Simulation summary

r2SCAN+U+rVV10 run on Rh2Ga2FeCu3O9 (P-6m2, #187) (remark: the magnetic order is undecided) finished: magnetic moment = 0.0 μB/atom
r2SCAN+rVV10 run on CoY2S5 (Pnnm, #58) finished: magnetic moment = 0.0 μB/atom
r2SCAN+rVV10 run on Bi3ScAs4 (P4/mmm, #123) finished: magnetic moment = 0.0 μB/atom
r2SCAN+rVV10 run on Zn2Ni2CoP2S2 (Pmm2, #25) finished: magnetic moment = 0.0 μB/atom